Simulation summary

At the HSE06 level, the (11-20) surface of Ga3AlAs3Sb (R3m) (8.2 Å film) shows an E_surf of 0.60 J m⁻². At the r²SCAN level, the (010) surface of Ti3V2C5 (C2/m) (8.4 Å film) shows an E_surf of 1.52 J m⁻². At the LDA level, orthorhombic intermetallic Nb5VCoRh (Pmm2, #25) (remark: doubtful: it includes the strain energy of another functional's geometry) shows a ΔH_mix relative to Nb6CoRh (Pm-3) and V6CoRh (Pm-3) of 29.26 meV/atom. According to r²SCAN, trigonal titanium molybdenum gallium carbide TiMo3Ga2C2 (11-20) (P3m1, #156) (film thickness 7.6 Å) has a calculated band gap of 0.00 eV. At the rVV10 level, an O substitutional on Cl (O(Cl)) (site 1 of 2) in trigonal Bi2STeCl2 (P3m1, #156) (site fraction 1/8) (remark: doubtful: the moment doesn't fit the electron count, so bands are partly filled on this k-mesh) shows a cell spin magnetic moment of 0.556 μB and a maximum local spin moment of 0.273 μB. According to PBEsol, a Mg substitutional on Mn (Mg(Mn)) in cubic manganese iridium germanide Mn4Ir7Ge6 (Im-3m, #229) (site fraction 1/8) (remark: not the ground state) has a near-Fermi-level density of states (DOS, window half-width ≈ 0.4 eV) of 0.583 states/eV per atom, a spin polarisation near the Fermi level of 17.33 %, a cell spin magnetic moment of 29.32 μB and a maximum local spin moment of 3.835 μB. At the HSE06 level, Sr2PbO4-type Mn2GeO4 (010) (film thickness 9.3 Å) (remark: not the ground state) shows an IP of 5.10 eV. At the PET-OMat-S (machine-learned potential) level, tetragonal intermetallic Ti5Co4Cu (P4/mmm, #123) shows a lowest zone-center optical phonon frequency (negative if imaginary) of 58.34 cm-1. At the PBEsol level, rhombohedral hafnium vanadium carbide HfV3C4 (R-3m, #166) (remark: without LO-TO splitting) shows a top zone-centre optical mode of 727 cm-1. According to HSE06, monoclinic Zr4Pt4Si3Ge (Pm, #6) has a calculated band gap of 0.00 eV. According to r²SCAN+D3(BJ)-ATM, a neutral Se vacancy (V(Se)) (site 1 of 8) in trigonal zirconium tin platinum selenide Zr2SnPtSe8 (P3m1, #156) (36-atom cell, μi = μi(pure element)) (remark: doubtful: it includes the strain energy of another functional's geometry) has a formation enthalpy of 3.51 eV. According to HISS, the (001) surface of Pt7Ag4 (C2/m) (13.4 Å film) has a near-Fermi-level density of states (DOS, window half-width ≈ 0.2 eV) of 0.534 states/eV per atom.